formula & symmetry & theory & result \\
\hline
Co1 Mn1 Ta1 Ti1 & F4̄3m & DFT-r2SCAN & unscreened Drude plasma frequency ħω_p 3.87 eV; position of the lowest plasmon resonance 10.43 eV; percentage of solar radiation absorbed by an opaque slab 45 %; T_vis of a 10 nm film 15 %; average interband ε₂ between 800 and 2500 nm 23 \\
Al1 La1 Mg1 Pd2 & P4/nmm & DFT-r2SCAN & N(E_F) 0.59 per eV per atom \\
Ba2 Cu1 Ge3 & Fmmm & DFT-r2SCAN & ρ × λ (worst axis) 169 ×10⁻¹⁶ Ω m² \\
Ga1 Mg3 Zn8 & R3m & DFT-r2SCAN & Zn 3d PDOS per atom integrated over occupied states 10; zinc 3d band centre (filled states only, Fermi level at zero) -8.08 eV; Ga 4s PDOS per atom integrated over occupied states 1.8; gallium 4s band centre (filled states only, Fermi level at zero) -6.11 eV; Ga 4p PDOS per atom integrated over occupied states 3.3; gallium 4p band centre (filled states only, Fermi level at zero) -3.68 eV \\
NaH₂PO₄·2H₂O & P2₁2₁2₁ & DFT-r2SCAN & elastic stiffness constant C11 29.5 GPa; elastic stiffness constant C12 15.3 GPa; elastic stiffness constant C13 23.2 GPa; elastic stiffness constant C22 46.6 GPa; elastic stiffness constant C23 25.3 GPa; elastic stiffness constant C33 58.3 GPa \\
CaZrBi & I4/mmm & r2SCAN+rVV10 & average interband ε₂ between 800 and 2500 nm 13 \\
Sr2Zn15Ga2 & R-3m & DFT-r2SCAN & Ga quadrupolar coupling constant C_Q (absolute value) 25.1 MHz; highest nuclear quadrupole resonance frequency of gallium 12.6 MHz \\
CdGaCl3 & Pnma & r2SCAN+rVV10 & Cd 4d PDOS per atom integrated over occupied states 10; occupied Cd 4d band center relative to the valence band maximum -7.82 eV; Ga 4s PDOS per atom integrated over occupied states 1.9; occupied Ga 4s band center relative to the valence band maximum -2.71 eV; Ga 4p PDOS per atom integrated over occupied states 0.9; Cl 3p PDOS per atom integrated over occupied states 5.6 \\
MoMnB3 & Cmcm & DFT-r2SCAN & J_s 0.55 T; spin polarization at the Fermi level -12 % \\
Ga3 Na3 O8 V1 & C2/m & DFT-HSE06 & calculated E_g (direct) 2.97 eV \\
Al4 Cu1 Rh1 Sr2 & Amm2 & DFT-r2SCAN & elastic stiffness constant C11 119 GPa; elastic stiffness constant C12 43.6 GPa; elastic stiffness constant C13 29.1 GPa; elastic stiffness constant C22 139 GPa; elastic stiffness constant C23 24.0 GPa; elastic stiffness constant C33 79.5 GPa \\
Ga2 Mg1 Se4 & I4̄ & r2SCAN+rVV10 & principal component of the electric field gradient at the magnesium site 0.44 ×10²¹ V/m²; EFG asymmetry parameter η at the Mg site 0.00; Mg quadrupolar coupling constant C_Q (absolute value) 2.13 MHz; highest nuclear quadrupole resonance frequency of magnesium 0.638 MHz; principal component of the electric field gradient at the selenium site -21.1 ×10²¹ V/m²; EFG asymmetry parameter η at the Se site 0.76 \\
Nb9 Ta7 & Pm3̄m & DFT-r2SCAN & interband ε_2 at 0.5 eV 11; interband ε_2 at 0.75 eV 5.9; interband ε_2 at 1 eV 6.9; interband ε_2 at 1.25 eV 8.9; interband ε_2 at 1.5 eV 9.5; interband ε_2 at 2 eV 10 \\
As2 Cs2 S6 U1 & C2/m & r2SCAN+rVV10 & electron effective mass along the b axis 31 m0; electron effective mass in a direction tilted 2 degrees from the c axis 41 m0 \\
In2 Te3 & C2/m & r2SCAN+rVV10 & elastic stiffness constant C11 21.8 GPa; elastic stiffness constant C12 8.6 GPa; elastic stiffness constant C13 13.0 GPa; elastic stiffness constant C22 74.4 GPa; elastic stiffness constant C23 14.2 GPa; elastic stiffness constant C33 26.7 GPa \\
Ca1 La1 Mn1 O6 Sn1 & P1 & r2SCAN+U & La 5d PDOS per atom integrated over occupied states 1.2; occupied La 5d band center relative to the valence band maximum -3.69 eV; La 4f PDOS per atom integrated over occupied states 0.2; occupied La 4f band center relative to the valence band maximum -2.76 eV; Mn 3d PDOS per atom integrated over occupied states 4.9; occupied Mn 3d band center relative to the valence band maximum -3.95 eV \\
Co1 In1 Se3 Ta1 & P2₁/m & DFT-r2SCAN & partial DOS of Co 3d states at E_F per eV and Co atom 0.36; partial DOS of In 5s states at E_F per eV and In atom 0.022; partial DOS of In 5p states at E_F per eV and In atom 0.058; partial DOS of Ta 5d states at E_F per eV and Ta atom 0.42; partial DOS of Se 4p states at E_F per eV and Se atom 0.061 \\
C13H11FeN2O9 & P-1 & r2SCAN+rVV10 & cell volume per atom 9.8 Å^3/atom \\
In4 Rh5 Sn1 & P4/mmm & DFT-r2SCAN & CIELAB lightness L* 74; a* -2; color parameter b* 2; C* value in CIELAB color space 3 \\
Cu2C4N2H3SCl & P-1 & r2SCAN+rVV10 shifted to the HSE06 gap & calculated offset of the absorption onset above the band gap 0.05 eV; photon energy hν at the 10 per micron onset of direct absorption 2.45 eV; α at 589 nm (direct transitions only) 0.00 per μm; ideal solar cell efficiency for a 0.5 μm thick absorber with direct absorption only 16.8 % \\
Ca1 Cu1 La1 S2 Te1 & Cmcm & r2SCAN+rVV10 & bulk-to-shear modulus ratio 3.08; longitudinal sound velocity 3.66 km s⁻¹; v_t 1.74 km s⁻¹; average acoustic velocity 1.96 km s⁻¹; T_D 197 K; minimum lattice thermal conductivity κ_min 0.45 W/(m·K) \\
Am2 Li1 O3 & Immm & DFT-r2SCAN & total magnetic moment per atom 2.17 μB/atom \\
tetragonal K₂SnCl₆ & - & r2SCAN+rVV10 shifted to the HSE06 gap & photon energy hν at the 1 per micron onset of direct absorption 4.35 eV; calculated offset of the absorption onset above the band gap 0.32 eV; photon energy hν at the 10 per micron onset of direct absorption 4.89 eV; α at 589 nm (direct transitions only) 0.00 per μm; ideal solar cell efficiency for a 0.5 μm thick absorber with direct absorption only 0.0 % \\
K3Na2AuP2 & P63/mmc & r2SCAN+rVV10 & energy above the ground-state hull 18 meV/atom; cohesive energy 2.49 eV per atom; ρ_calc 3.10 g/cm^3; E_form (SOC) -0.493 eV per atom \\
Cr1 O6 Ti1 V2 & R3 & r2SCAN+U & elastic stiffness constant C15 17.2 GPa \\
NiAl2S4 & R-3m & r2SCAN+rVV10 & basal-plane hole effective mass 0.70 m0 \\
Ag2 Na2 Te4 Th1 & C2/m & r2SCAN+rVV10 & n-type DOS effective mass 0.65 m0; effective conduction band density of states (300 K) 1.3e+19 cm⁻³; energy separation between the two lowest conduction bands 0.93 eV; hole effective mass 0.51 m0; m_h* (DOS) 0.86 m0; hole effective density of states (Nv) at room temperature 2e+19 cm⁻³ \\
Cu8 Ni2 Zn1 & C2/m & DFT-r2SCAN & average QTAIM atomic volume of Ni 11.6 Å³; average QTAIM atomic volume of Cu 11.3 Å³; average QTAIM atomic volume of Zn 11.1 Å³ \\
Co4ZnGa3 & P4/mmm & DFT-r2SCAN & total magnetic moment per atom 0.00 μB/atom \\
Pd5 Pt2 Zr1 & Pbam & DFT-r2SCAN & ε_1 at 633 nm -10; imaginary permittivity ε″ at 633 nm 28 \\
Ag1 Ca1 La1 Pt1 & Amm2 & DFT-r2SCAN & hyperbolic bandwidth 0.00 eV; average interband ε₂ between 800 and 2500 nm 31 \\
Ba2 Mg3 Si4 & C2/m & DFT-r2SCAN & elastic stiffness constant C11 106 GPa; elastic stiffness constant C12 25.2 GPa; elastic stiffness constant C13 24.8 GPa; elastic stiffness constant C22 107 GPa; elastic stiffness constant C23 23.9 GPa; elastic stiffness constant C33 119 GPa \\